{"compound": "Fe2PdPtNi4B4", "space_group": "Amm2", "method": "r2SCAN meta-GGA", "net magnetization [Bohr magnetons per atom]": 0.5}
{"compound": "orthorhombic V2Cu3Pd3", "space_group": "C222", "method": "optB86b-vdW", "remark": "not the ground state", "net magnetization [Bohr magnetons per atom]": 0.3}